Calculated properties

Ga-site-doped InGaZnO₄ (R3m, Lu/(Lu + Ga) = 6.25 at.%, N_Lu = 7.7×10²⁰ cm⁻³) (gallium and zinc occupying different crystal layers, neutral dopant superlattice, r2SCAN cell parameters of the undoped host, SOC excluded) was studied in LAK on r²SCAN geometries (remark: the same calculation in HSE06 missed its lab check), where its computed E_g(doped) − E_g(undoped), taken between host-like band edges equals 0.060 eV.
Within TASK on r²SCAN geometries, ZnO (P63mc) with Lu on 1.39% of the Zn sites (5.9×10²⁰ cm⁻³) (periodic array of neutral dopants, at the undoped r2SCAN lattice, no spin-orbit coupling) (remark: the same calculation in HSE06 missed its lab check) is found to have a computed E_g(doped) − E_g(undoped), taken between host-like band edges of -0.003 eV.
GaN (P63mc) with Sb on 1.39% of the N sites (6.1×10²⁰ cm⁻³) (periodic array of neutral dopants, at the undoped r2SCAN lattice, no spin-orbit coupling) was studied in DFT (r2SCAN) (remark: the same calculation in HSE06 missed its lab check; other states lie between the host-like edges), where its computed E_g(doped) − E_g(undoped), taken between host-like band edges equals 0.132 eV.
Within HSE06 on r²SCAN geometries, CdS:Br (wurtzite, P6₃mc) with Br replacing 2.78% of the S atoms (5.5×10²⁰ cm⁻³) (without spin-orbit coupling, r2SCAN+rVV10 cell size and shape kept as before doping, periodically spaced neutral dopants) (remark: this method missed its lab check) is found to have a computed E_g(doped) − E_g(undoped), taken between host-like band edges of -0.071 eV.
Within DFT (r2SCAN), MgZnO₂:Ce (space group Pmc2₁) with Ce substituting 12.5% of Zn, [Ce_Zn] = 2.6×10²¹ cm⁻³ (long-range-ordered alloy, regularly spaced neutral dopants, constrained to the pristine r2SCAN cell, no SO coupling) (remark: the same calculation in HSE06 missed its lab check; dopant states pin the Fermi level, so the carrier count is an estimate) is found to have a computed E_g(doped) − E_g(undoped), taken between host-like band edges of 0.218 eV.
ZnTe (F-43m) with I on 3.12% of the Te sites (5.6×10²⁰ cm⁻³) (periodic array of neutral dopants, at the undoped r2SCAN+rVV10 lattice, no spin-orbit coupling) was studied in LAK on r²SCAN geometries (remark: the same calculation in HSE06 missed its lab check), where its computed E_g(doped) − E_g(undoped), taken between host-like band edges equals -0.014 eV.
Within LAK on r²SCAN geometries, InSb (F-43m) at a substitutional Ca doping level of 4.5×10²⁰ cm⁻³ (In-site dopant fraction x = 3.12%) (without spin-orbit coupling, r2SCAN+rVV10 cell size and shape kept as before doping, periodically spaced neutral dopants) (remark: the same calculation in HSE06 missed its lab check) is found to have a computed E_g(doped) − E_g(undoped), taken between host-like band edges of 0.070 eV.
Within DFT (r2SCAN), GaAs (F-43m) at a substitutional Zr doping level of 3.4×10²⁰ cm⁻³ (Ga-site dopant fraction x = 1.56%) (neutral dopants in a periodic supercell, undoped r2SCAN lattice parameters, without SOC) (remark: the same calculation in HSE06 missed its lab check; dopant states pin the Fermi level, so the carrier count is an estimate) is found to have a computed E_g(doped) − E_g(undoped), taken between host-like band edges of 0.072 eV.